Formula, Space group, Method, Cell volume per atom [Å³/atom]
hexagonal CoSn8, No. 189, vdW-DF2, 30.9